Calculated properties

DFT (LDA) predicts that rutile TiO<sub>2</sub> with 2 Al_Ti and 1 V_O per 16-f.u. cell (lowest arrangement found, (100) film at +2% biaxial strain, space group P1, the ideal rutile cell's axes) (remark: not checked against measurements; the rutile cell can't hold a distortion that may lower it; the cell is polar, so this may be a frozen ferroelectric's response; undoped rutile TiO2 comes out much too soft; includes local shifts around the defects) has an ionic polarization P<sub>ion</sub> (nominal charges) of 12.6 μC/cm2.
r2SCAN+rVV10 predicts that a (110) superlattice composed of the perovskites SrTiO<sub>3</sub> and LaScO<sub>3</sub> (1 and 1 cation planes in turn, stress-free, space group P21, pseudocubic axes a ≤ b) (remark: not checked against measurements; the cell is polar, so this may be a frozen ferroelectric's response; omits the quantum motion that keeps real SrTiO3 non-polar) has an ionic polarization P<sub>ion</sub> (nominal charges) of 10.0 μC/cm2.
DFT (LDA) predicts that perovskite SrTiO<sub>3</sub> with 1 Y substituting for Ti and 1 H interstitial per 4 formula units (lowest arrangement found, stress-free, space group P1, pseudocubic axes a ≤ b ≤ c) (remark: not checked against measurements; the cell is polar, so this may be a frozen ferroelectric's response; omits the quantum motion that keeps real SrTiO3 non-polar; includes local shifts around the defects) has an ionic polarization P<sub>ion</sub> (nominal charges) of 15.0 μC/cm2.
r2SCAN+rVV10 gives rutile-phase TiO<sub>2</sub> containing 2 Ga and 1 Mo in place of Ti atoms per 8 formula units (lowest arrangement found, stress-free, space group Imm2, the ideal rutile cell's axes a ≤ b) (remark: not checked against measurements; the cell is polar, so this may be a frozen ferroelectric's response; undoped rutile TiO2 comes out much too soft; includes local shifts around the defects) an ionic polarization P<sub>ion</sub> (nominal charges) of 12.8 μC/cm2.
DFT-PBEsol gives perovskite SrTiO3 with 1 Na for Sr and 1 F for O in 4 formula units (lowest arrangement found, stress-free, space group Cm, pseudocubic axes a ≤ b ≤ c) (remark: not checked against measurements; the cell is polar, so this may be a frozen ferroelectric's response; its symmetry isn't settled; omits the quantum motion that keeps real SrTiO3 non-polar; includes local shifts around the defects) an ionic polarization P<sub>ion</sub> (nominal charges) of 17.0 μC/cm2.
DFT (LDA) gives rutile TiO2 with 1 Be for Ti and 1 O vacancy in 12 formula units (lowest arrangement found, stress-free, space group P1, the ideal rutile cell's axes a ≤ b) (remark: not checked against measurements; the cell is polar, so this may be a frozen ferroelectric's response; undoped rutile TiO2 comes out much too soft; includes local shifts around the defects) an ionic polarization P<sub>ion</sub> (nominal charges) of 11.4 μC/cm2.
r2SCAN+rVV10 predicts that perovskite-type SrTiO<sub>3</sub> co-doped on the Sr sublattice with 1 Bi and 1 Li per 4 formula units (lowest arrangement found, stress-free, space group Pm, pseudocubic axes a ≤ b ≤ c) (remark: not checked against measurements; the cell is polar, so this may be a frozen ferroelectric's response; omits the quantum motion that keeps real SrTiO3 non-polar; includes local shifts around the defects) has an ionic polarization P<sub>ion</sub> (nominal charges) of 47.0 μC/cm2.
DFT (LDA) predicts that a superlattice of alternating rutile TiO<sub>2</sub> and ZrO<sub>2</sub> layers in the (001) orientation (3 and 3 cation planes in turn, stress-free, space group Amm2, the ideal rutile cell's axes a ≤ b) (remark: not checked against measurements; the cell is polar, so this may be a frozen ferroelectric's response; undoped rutile TiO2 comes out much too soft) has an ionic polarization P<sub>ion</sub> (nominal charges) of 5.2 μC/cm2.